Simulation summary

Within r2SCAN+SOC, PdPt5 in C2/m (remark: doubtful: it includes the strain energy of another functional's geometry) is found to have a heat of formation of 0.0 eV/atom.
Mg4 Se1 Te3 in I$\bar{4}$2m (+1.6% biaxial (001) strain at constant perpendicular cell length) was studied in PET-OMat-S+D3(BJ) (machine-learned potential), where its energy difference ΔE with respect to the unstrained lattice equals 3.917 meV/atom and its ⟨σ$_{∥}$⟩ (tension positive) equals 1.225 GPa.
Within rev-vdW-DF2, Te2Se in R3m is found to have a wavenumber of the lowest-lying optical phonon at the Brillouin zone centre (negative if imaginary) of 89.06 cm-1, a directionally averaged lattice thermal conductivity κ$_{L}$ at room temperature of 3.116 W/m·K, a phonon thermal conductivity κ$_{ph}$ in the plane normal to c at room temperature of 4.132 W/m·K, a lattice thermal conductivity parallel to c (300 K) of 1.083 W/m·K and a Tr(κ$_{L}$)/3 at room temperature with zero isotopic mass variance of 3.148 W/m·K.
Within HSE06, Mg1 S1 Se2 Te1 Zn3 in Pmm2 is found to have a calculated band-gap energy of 2.0 eV.
SrIrGe3 in I4mm was studied in N12, where its heat of formation equals -0.5 eV/atom.
beta-MoNi$_{4}$ ((001)-plane biaxial strain: -1.5%) was studied in revTPSS, where its DOS near E$_{F}$ (about ±0.2 eV) equals 1.060 states/eV per atom.
Measurements on unstrained GeO2 (rutile, P42/mnm) find a highest zone-centre phonon of 870 cm⁻¹ (single crystal, B2g, Raman). α-cristobalite germania (-1.5% biaxial (100) strain at constant perpendicular cell length) was studied in PBEsol (remark: without LO-TO splitting), where its maximum zone-center phonon frequency (no LO-TO splitting) equals 908 cm-1.
Within PBEsol, Al4 As4 Ga1 In1 N2 in Cm (remark: doubtful: it relaxed to a cell whose proportions differ from the given one's by over 8%) is found to have a DOS near E$_{F}$ (about ±0.4 eV) of 0.091 states/eV per atom and a mixing enthalpy with respect to P3m1 InAl$_{2}$NAs$_{2}$ and P3m1 GaAl$_{2}$NAs$_{2}$ of -5.227 meV/atom.